[r2SCAN+SOC] cubic RuV3(110) (Fm-3m), 10.4 Å film: surface energy = 3.03 J/m²
[DFT-PBEsol] SrNi2Si2 (I4/mmm), (101) surface, 7.5 Å film: surface energy = 1.27 J/m²
[DFT-r2SCAN] Hg4ZnSe2Te3 (R3m), (11-20) surface, 4.4 Å film: surface energy = 0.10 J/m²
[MS-B86bl] tetragonal In4PAs2Sb(100) (I-42m), 15.4 Å film (remark: doubtful: it includes the strain energy of another functional's geometry): surface energy = 0.77 J/m²
[SevenNet-l3i5 (machine-learned potential)] orthorhombic PdMgF4(010) (Cmmm), 6.7 Å film: surface energy = 0.28 J/m²
[PET-OMat-S+D3(BJ) (machine-learned potential)] cubic SnSSe(001) (F-43m), 10.6 Å film: surface energy = 0.47 J/m²
[DFT (LDA)] tetragonal SnMg2SrSi(100) (I4mm), 4.6 Å film: surface energy = 0.97 J/m²
[HISS+SOC] orthorhombic SnPb4S4Se(010) (Imm2), 11.8 Å film (remark: doubtful: it includes the strain energy of another functional's geometry): surface energy = 0.02 J/m²
[DFT-PBEsol] orthorhombic ZrCa2O4(010) (Pbam), 9.8 Å film: surface energy = 1.15 J/m²
[DFT-r2SCAN] alpha-Ti (P63/mmc), (10-11) surface, 19.8 Å film: surface energy = 2.13 J/m² [measured: Ti (P63/mmc): mean surface energy 1.7 J/m²]
[DFT-HSE06] HgSb2 (I41/amd), (110) surface, 10.3 Å film (remark: doubtful: it includes the strain energy of another functional's geometry): surface energy = 0.41 J/m²
[DFT-HSE06] rhombohedral Ni2MoSi3(11-20) (R3m), 5.6 Å film (remark: doubtful: it includes the strain energy of another functional's geometry): surface energy = 2.00 J/m²
[r2SCAN+D3(BJ)] orthorhombic Ga4InAs4Sb(100) (Imm2), 8.3 Å film: surface energy = 0.76 J/m²
[PET-OMat-S (machine-learned potential)] orthorhombic PdTa3(100) (Cmmm), 6.9 Å film: surface energy = 2.52 J/m²
[DFT-PBEsol] tetragonal WRh2O6(001) (P4_2/mnm), 9.0 Å film: surface energy = 1.56 J/m²
[DFT (LDA)] Cs2S (Pnma), (110) surface, 13.5 Å film (remark: doubtful: it includes the strain energy of another functional's geometry): surface energy = 0.30 J/m²
[r2SCAN+D3(BJ)-ATM] cubic RhSrKH6(110) (F-43m), 10.8 Å film: surface energy = 0.54 J/m²
[HISS] orthorhombic CrB(100), 5.8 Å film (remark: doubtful: it includes the strain energy of another functional's geometry): surface energy = 4.54 J/m²
[r2SCAN+SOC] tetragonal Zn4CdSSe4(100) (I-4m2), 8.0 Å film (remark: doubtful: it includes the strain energy of another functional's geometry): surface energy = 0.41 J/m²
[SG4] Ir (R-3m), (11-20) surface, 10.8 Å film (remark: doubtful: it includes the strain energy of another functional's geometry): surface energy = 3.39 J/m²
[WC] hexagonal InAg2Ca(10-10) (P6_3/mmc), 4.1 Å film (remark: doubtful: it includes the strain energy of another functional's geometry): surface energy = 1.14 J/m²
[DFT-PBEsol] MgZn3SeTe3 (Cm), (010) surface, 8.5 Å film: surface energy = 0.28 J/m²
[EAM (force field)] tetragonal NiCo3(100) (I4/mmm), 5.2 Å film: surface energy = 2.04 J/m²
[PBEsol+D3] CsIF (I4/mmm), (110) surface, 6.2 Å film: surface energy = 0.18 J/m²